| Crystal | Symmetry | System | Method | Remark | Result |
|---|---|---|---|---|---|
| C1 Ge2 Si3 | I-4m2 | under uniaxial strain of -3.6% in the [110] direction | GFN1-xTB (tight binding) | - | density of electronic states g(E) within roughly 0.2 eV on either side of the Fermi level 0.074 states/eV per atom; ΔE vs. the undeformed cell 7.691 meV/atom; stress along the uniaxial loading direction (positive for tension) -3.493 GPa |
| Ag1 As1 Ca4 | P2/m | - | rVV10 | without LO-TO splitting | highest-frequency Γ mode without LO–TO splitting 187 cm^-1 |
| Al1 Cl5 H2 | P1 | - | DFT-LDA | - | average electron effective mass 0.44 m0 |
| Nb1 O4 Sc1 | C2/c | - | r²SCAN | without LO-TO splitting | highest-frequency Γ mode without LO–TO splitting 807 cm^-1 |
| Mg4 Se1 Te3 | P-43m | - | DFT-LDA | - | E<sub>form</sub> -0.93 eV/atom |
| Cd4S2SeTe | Cm | - | GGA-PBEsol | - | hole effective mass (harmonic mean over directions) 0.203 m0; isotropic shear modulus μ (Hill approximation) 15.14 GPa; E<sub>Hill</sub> 41.39 GPa; ν (Hill average) 0.367; speed of sound (longitudinal, polycrystalline) 3.651 km s⁻¹ |
| Co2 Ge2 Sr1 | I4/mmm | keeping the SrRu<sub>2</sub>Ge<sub>2</sub> lattice | optPBE-vdW | - | density of electronic states g(E) within roughly 0.2 eV on either side of the Fermi level 0.675 states/eV per atom; spin polarisation near the Fermi level 5.00 %; maximum site-projected spin moment 0.592 Bohr magnetons |
| C1 In1 Ti1 W1 | P-6m2 | - | HSE | - | E<sub>form</sub> -0.38 eV/atom |